{"formula": "bare Cu(111)", "case": "full inhibitor layer of trimethylamine (bound by NMe3 → C3H8N* + ½ H2), 1.48 nm² cell, 2.7 molecules per nm²", "xc": "r2SCAN+rVV10", "remark": "this method missed its lab check on layers' densities and losses; the full layer is unfavourable at 200 °C and 100 Pa; this layer may not form", "mean reaction energy, ΔE_rxn, per molecule [eV]": 0.08, "reaction energy for refilling the vacancy left by the most weakly bound molecule [eV]": 0.30}
{"formula": "clean W(110)", "case": "full inhibitor layer of trimethylamine (bound by NMe3 → C3H8N* + ½ H2), 1.48 nm² surface unit cell, packing density 3.4 molecules/nm²", "xc": "rev-vdW-DF2//r2SCAN+rVV10", "remark": "r2SCAN+rVV10 missed its lab check on layers' densities and losses; its electronic state is in doubt", "mean reaction energy, ΔE_rxn, per molecule [eV]": -0.92, "reaction energy for refilling the vacancy left by the most weakly bound molecule [eV]": -0.50}
{"formula": "amorphous Al2O3 with 7.2 OH per nm²", "case": "full inhibitor layer of pivalic acid (bound by tBuCOOH + OH* → C5H9O2* + H2O), 1.11 nm² cell, 3.6 molecules per nm²", "xc": "r2SCAN+rVV10", "remark": "this method missed its lab check on layers' densities and losses; one patch of a glass that a learned potential made; the slab has a lower form", "mean reaction energy, ΔE_rxn, per molecule [eV]": -0.58, "reaction energy for refilling the vacancy left by the most weakly bound molecule [eV]": -0.17}
{"formula": "bare Mo(110)", "case": "full inhibitor layer of trimethoxy(phenyl)silane (bound by SiPh(OMe)3 → SiC9H13O3* + ½ H2), 1.54 nm² cell, 1.3 molecules per nm²", "xc": "optB88-vdW//r2SCAN+rVV10", "remark": "r2SCAN+rVV10 missed its lab check on layers' densities and losses", "mean reaction energy, ΔE_rxn, per molecule [eV]": -3.48, "reaction energy for refilling the vacancy left by the most weakly bound molecule [eV]": -3.36}
{"formula": "amorphous Si3N4 with 4.3 NH2 and 4.3 NH per 100 Å² of surface", "case": "full inhibitor layer of benzoic acid (bound by PhCOOH + NH2* → C7H5O2* + NH3), 1.16 nm² surface unit cell, packing density 4.3 molecules/nm²", "xc": "optB88-vdW//r2SCAN+rVV10", "remark": "r2SCAN+rVV10 missed its lab check on layers' densities and losses; one patch of a glass that a learned potential made; the slab has a lower form", "mean reaction energy, ΔE_rxn, per molecule [eV]": -0.94, "reaction energy for refilling the vacancy left by the most weakly bound molecule [eV]": -0.81}
{"formula": "clean Ru(0001)", "case": "full inhibitor layer of 1,3-diisopropylimidazol-2-ylidene (bound by IiPr → C9H15N2* + ½ H2), 1.57 nm² surface unit cell, packing density 1.9 molecules/nm²", "xc": "optB88-vdW//r2SCAN+rVV10", "remark": "r2SCAN+rVV10 missed its lab check on layers' densities and losses", "mean reaction energy, ΔE_rxn, per molecule [eV]": -1.79, "reaction energy for refilling the vacancy left by the most weakly bound molecule [eV]": -1.10}
{"formula": "amorphous HfO2 with 6.7 OH per 100 Å² of surface", "case": "full inhibitor layer of methanethiol (bound by MeSH + OH* → CH3S* + H2O), 1.19 nm² surface unit cell, packing density 3.3 molecules/nm²", "xc": "r2SCAN+rVV10", "remark": "this method missed its lab check on layers' densities and losses; one patch of a glass that a learned potential made", "mean reaction energy, ΔE_rxn, per molecule [eV]": 0.10, "reaction energy for refilling the vacancy left by the most weakly bound molecule [eV]": 0.30}
{"formula": "clean TiN(100) surface", "case": "full inhibitor layer of aniline (bound by aniline → C6H6N* + ½ H2), 1.78 nm² surface unit cell, packing density 4.5 molecules/nm²", "xc": "optB88-vdW//r2SCAN+rVV10", "remark": "r2SCAN+rVV10 missed its lab check on layers' densities and losses; its electronic state is in doubt", "mean reaction energy, ΔE_rxn, per molecule [eV]": -1.23, "reaction energy for refilling the vacancy left by the most weakly bound molecule [eV]": -1.26}
{"formula": "amorphous SiO2 with 4.1 OH per 100 Å² of surface", "case": "full inhibitor layer of 1-hexene (bound by BuCHCH2 + H* → C6H13*), 1.45 nm² surface unit cell, packing density 3.4 molecules/nm²", "xc": "ωB97M-V//r2SCAN+rVV10", "remark": "r2SCAN+rVV10 missed its lab check on layers' densities and losses; one patch of a glass that a learned potential made; the slab has a lower form; this layer may not form", "mean reaction energy, ΔE_rxn, per molecule [eV]": -1.12, "reaction energy for refilling the vacancy left by the most weakly bound molecule [eV]": -1.15}